Calculated properties

With HSE06+SOC, we obtain for electrons in LaScO2S [P4mm] a peak relaxation-time-normalized power factor at 300 K of 9.2 ×10¹⁰ W/(m K² s), a peak relaxation-time-normalized power factor at 600 K of 32 ×10¹⁰ W/(m K² s) and a peak relaxation-time-normalized power factor at 900 K of 56 ×10¹⁰ W/(m K² s).
Calculations on In1 Pb1 Rh3 S2 [R-3m] with r²SCAN+SOC (remark: The undoped crystal's own electrons and holes change the coefficient by 10 μV/K or more up to 10²¹ per cm³ at 300 K, up to 10²¹ at 600 K and up to 10²¹ at 900 K, and the second set's often at heavier doping and lower temperature too. Those values, of which some even have their sign reversed, hang on the overlap, and on giving electrons and holes the same relaxation time. r2SCAN can close a real gap. HSE06 gives these bands no gap) yield an undoped Seebeck coefficient α at 300 K (scattering rate ∝ DOS) of 20 uV/K, an undoped Seebeck coefficient α at 600 K (scattering rate ∝ DOS) of 46 uV/K and an undoped Seebeck coefficient α at 900 K (scattering rate ∝ DOS) of 47 uV/K.
With HSE06+SOC, we obtain for p-type carriers in h-MgO [P6_3/mmc] a thermoelectric power (TEP) at 600 K with doping of 1e+18 per cubic centimetre of 616 uV/K, a thermoelectric power (TEP) at 600 K with doping of 1e+19 per cubic centimetre of 419 uV/K, a thermoelectric power (TEP) at 600 K with doping of 1e+20 per cubic centimetre of 230 uV/K and a thermoelectric power (TEP) at 600 K with doping of 1e+21 per cubic centimetre of 109 uV/K.
With r²SCAN and HSE06, we obtain for Sr2ErRuO6 double perovskite a high-frequency dielectric constant of 4.81, an ionic dielectric constant of 16.9, an optical refractive index of 2.19, a n_max − n_min of 0.017, an optical reflectivity at photon energies below Eg of 0.140 and a high-frequency polarizability α∞ of 18.0 Å³ per formula unit.
With r²SCAN+rVV10 and r²SCAN, we obtain for Ba5SrTe6 [C2/m] a ν of the strongest IR band of 103 cm⁻¹, an IR intensity of the most intense mode of 459 km/mol, a total integrated IR intensity of 1727 km/mol and a maximum polar-mode LO frequency ωLO of 145 cm⁻¹.
With r²SCAN, we obtain for Ag1 O6 Y3 [P-1] a V/N of 13.5 A^3/atom.
Calculations on Na1 P2 S6 Sc1 [Fdd2] (600 K) with r²SCAN yield a median mean free path Λ of thermal energy carriers of 7.5 nm, a median group velocity of heat-carrying phonons of 2.1 km s⁻¹ and a median lifetime of heat-carrying phonons of 3.4 ps.
Calculations on CuO [I4/m] (at 300 K) with r²SCAN yield a lattice contribution to the thermal conductivity along a within one grain of size 100 nm of 7.7 W/mK, a lattice contribution to the thermal conductivity along b within one grain of size 100 nm of 7.7 W/mK and a c-axis lattice thermal conductivity of a single 100 nm grain of 23 W/mK.
Calculations on Br8 Hg2 Pd1 Rb2 [C2/m] with r²SCAN+rVV10 yield an E_above_hull of 0.0 meV atom⁻¹, a cohesive energy per atom of 2.49 eV per atom, a ρ of 5.41 g cm⁻³ and a formation enthalpy with spin-orbit coupling of -0.991 eV per atom.
With r²SCAN+rVV10, we obtain for BaSe [Pm-3m] an E_above_hull of 154 meV atom⁻¹, a cohesive energy per atom of 4.70 eV per atom and a ρ of 5.82 g cm⁻³. As measured, BaSe (Fm-3m) has a cohesive energy of 186 kcal/mol (six-coordinate structure). As measured, BaSe (cubic, Fm-3m) has a density of 5.02 g/cm³ (298 K).
With r²SCAN, we obtain for NaScS2 [R-3m] a single-axis rms displacement u_rms (Na, 298 K) of 0.121 Å, a single-axis rms displacement u_rms (Sc, 298 K) of 0.085 Å and a single-axis rms displacement u_rms (S, 298 K) of 0.085 Å.
With r²SCAN+SOC, we obtain for p-type carriers in Cu1 Pb1 Y1 [P6_3mc] (remark: The undoped crystal's own electrons and holes change the coefficient by 10 μV/K or more up to 10²⁰ per cm³ at 300 K, up to 10²⁰ at 600 K and up to 10²¹ at 900 K, and the second set's often at heavier doping and lower temperature too. Those values, of which some even have their sign reversed, hang on the overlap, and on giving electrons and holes the same relaxation time. r2SCAN can close a real gap. HSE06 gives these bands no gap) a thermoelectric power (TEP) at 600 K with doping of 1e+18 per cubic centimetre of -29 uV/K, a thermoelectric power (TEP) at 600 K with doping of 1e+19 per cubic centimetre of -29 uV/K, a thermoelectric power (TEP) at 600 K with doping of 1e+20 per cubic centimetre of -28 uV/K and a thermoelectric power (TEP) at 600 K with doping of 1e+21 per cubic centimetre of 16 uV/K.